First-principles data

Q: What does LAK give for Y on Hf's site in a stack of amorphous HfO2 and amorphous SiO2 between TiN(001) electrodes with 1.7 more O per nm² (2.6 Å from the electrode's outer plane at interface 1 (with the amorphous HfO2), at a site bonded to 1 N + 6 O, 8.6×10¹³ per cm²) (remark: one site in one model; includes a wider rearrangement of the stack; only its sign was checked against measurements)?
A: The electron barrier shift (positive for an increase in effective work function) is -0.07 eV.